compound & space group & system & functional & remark & result & expt. \\
\hline
tetragonal yttrium scandium nitride (YSc$_2$N$_3$) & P4/nmm & (100) facet, thickness t = 9.8 Å & PBEsol & - & specific surface energy 2.37 J m-2 & - \\
tetragonal scandium silver selenide (Sc$_5$AgSe$_8$) & I-4m2 & - & r2SCAN & - & theoretical widest gap in the density of states around E$_F$ 1.521 eV; theoretical highest occupied to lowest unoccupied eigenvalue gap 1.521 eV & - \\
monoclinic S$_2$Se$_2$SnZr & C2/m & 2D sheet, 3-layer & LDA & - & density of states within about 0.2 eV of the Fermi energy 0.266 states/eV per atom & - \\
tetragonal Sr-Ag-Zn compound Sr$_5$AgZn$_4$ & P4/mmm & (101) facet, thickness t = 11.2 Å & HISS & - & density of states within about 0.2 eV of the Fermi energy 0.601 states/eV per atom & - \\
Mg2AgGaSe4 & I-42m & (100) surface, 8.9 Å film & mBEEF & - & theoretical min. direct gap 1.666 eV & - \\
monoclinic SSeSr$_6$Te$_4$ & C2/m & - & r2SCAN & doubtful & conduction-band effective mass 0.39 m0 & - \\
Zr3Fe & Cmcm & (100) surface, 8.1 Å film & HSEsol & - & theoretical band-gap energy 0.00 eV & - \\
tetragonal CFeLaN & P4/nmm & - & PET-OMat-S (machine-learned potential) & without LO-TO splitting & top zone-centre optical mode 807 cm-1 & - \\
hexagonal Sc-Zn-Bi compound Sc$_6$ZnBi$_2$ & P-62m & - & HSE12 & - & density of states within about 0.4 eV of the Fermi energy 0.624 states/eV per atom & - \\
rhombohedral potassium lanthanum indium chloride (KLaIn$_2$Cl$_6$) & R3 & neutral vacancy on the Cl sublattice (VCl) (site 1 of 2), cell size N$_{atoms}$ = 30 & HISS & - & theoretical widest gap in the density of states around E$_F$ 2.721 eV; theoretical highest occupied to lowest unoccupied eigenvalue gap 1.075 eV; total spin magnetic moment of the cell 1 μB; largest on-site spin moment 0.176 μB & - \\
trigonal hafnium niobium carbide (HfNb$_2$C$_3$) & P-3m1 & - & MACE-MPA-0 (machine-learned potential) & - & mean atomic volume 11.7 Å3/atom & - \\
monoclinic Sb$_5$ScSe$_6$Te$_3$ & Cm & - & PET-OMAD-S+D3(BJ) (machine-learned potential) & - & mean atomic volume 25.9 Å3/atom & - \\
cubic Li-Pd compound LiPd$_2$ & Fd-3m & Cu substituting for Li (CuLi), 1-in-8 replacement & AM05 & - & density of states within about 0.4 eV of the Fermi energy 0.490 states/eV per atom & - \\
Mo2ZnO4 & P-1 & neutral Mo vacancy (site 2 of 2), 42-atom cell & r2SCAN & - & density of states within about 0.4 eV of the Fermi energy 0.245 states/eV per atom & - \\
YNi2Zn4 & I4/mmm & - & PBEsol & - & bulk elastic modulus 122 GPa & - \\
orthorhombic chromium cobalt boride (CrCoB) & Fmmm & neutral Co antisite on the Cr site (CoCr), cell size N$_{atoms}$ = 36 & r2SCAN & doubtful & density of states within about 0.4 eV of the Fermi energy 0.564 states/eV per atom; spin polarization near the Fermi level 6.78 %; total spin magnetic moment of the cell 15.49 μB; largest on-site spin moment 1.744 μB & - \\
orthorhombic BaFe$_2$P$_4$Rh$_2$Sr & C222 & - & PBEsol & - & bulk elastic modulus 99 GPa & - \\
tetragonal Nb-Pt-Pd compound NbPt$_5$Pd$_2$ & I4/mmm & neutral Pt antisite on the Nb site (PtNb), cell size N$_{atoms}$ = 32 & OFR2 & - & density of states within about 0.4 eV of the Fermi energy 1.000 states/eV per atom & - \\
rhombohedral Au$_2$SbTe & R-3m & (11-20) facet, thickness t = 6.1 Å & r²SCAN+SOC & - & density of states within about 0.2 eV of the Fermi energy 0.447 states/eV per atom & - \\
orthorhombic calcium rhodium nickel antimonide (Ca$_2$RhNi$_3$Sb$_4$) & C222 & - & OFR2 & - & density of states within about 0.4 eV of the Fermi energy 0.604 states/eV per atom & - \\
tetragonal Ta-Cu-Zn compound TaCuZn$_2$ & P4mm & (110) facet, thickness t = 4.0 Å & r²SCAN+D3(BJ) & - & density of states within about 0.2 eV of the Fermi energy 0.562 states/eV per atom & - \\
monoclinic Sr-Pt-In compound Sr$_2$Pt$_2$In & C2/c & (100) facet, thickness t = 5.0 Å & HSE06 & doubtful: it includes the strain energy of another functional's geometry & specific surface energy 0.75 J m-2 & - \\
tetragonal zinc gallium tin nitride (ZnGa$_2$SnN$_4$) & I-4 & neutral O at an interstitial site (O$_{\mathrm{i}}$), 40-atom simulation cell, with respect to the elemental phases & r²SCAN+D3(BJ) & - & formation energy 1.41 eV & - \\
cubic Ti-Mo-Au compound Ti$_2$MoAu & Fm-3m & (110) facet, thickness t = 11.1 Å & HISS & - & density of states within about 0.2 eV of the Fermi energy 0.521 states/eV per atom & - \\
TaV2W3 & P4/mmm & (110) surface, 8.8 Å film & HSE06 & - & theoretical band-gap energy 0.00 eV & - \\
rhombohedral BS$_3$Te$_4$Y$_8$ & R-3m & - & r2SCAN & - & a-axis lattice constant 8.113 Å; c 21.01 Å & - \\
Pt2PdAl & P4/mbm & neutral Pd-on-Al antisite, 32-atom cell & r2SCAN & - & density of states within about 0.4 eV of the Fermi energy 0.701 states/eV per atom & - \\
monoclinic Co-Cu compound Co$_3$Cu$_2$ & Cm & - & HSE06 & doubtful: the cells may be in different spin or electronic states, so their differences needn't come from the stated change & density of states within about 0.4 eV of the Fermi energy 0.295 states/eV per atom; spin polarization near the Fermi level -31.98 %; largest on-site spin moment 2.110 μB & - \\
tetragonal Mo-Rh compound MoRh$_4$ & I4/mmm & - & HSE06 & - & mean atomic volume 13.8 Å3/atom & - \\
hexagonal AsHfPTi & P6$_3$mc & - & r²SCAN+rVV10 & - & density of states within about 0.4 eV of the Fermi energy 0.341 states/eV per atom & - \\
ramsdellite-type titanium(IV) oxide & - & Ir substituting for Ti (IrTi), 1-in-8 replacement & r²SCAN+rVV10 & doubtful & theoretical widest gap in the density of states around E$_F$ 0.870 eV & undoped TiO2 (phase not stated): band gap 3.0 eV (298 K) \\
tetragonal Mn-Cu-Zn compound MnCuZn$_6$ & P4/mmm & neutral Mn antisite on the Cu site (MnCu), 32-atom simulation cell, with respect to the elemental phases & PBEsol & - & formation energy 0.37 eV & - \\